DFT results

DFT-LDA gives Ag$_2$MgBaP$_2$O$_8$ (space group P-3) (remark: doubtful: it includes the strain energy of another functional's geometry) a formation energy per atom of -2.39 eV/atom.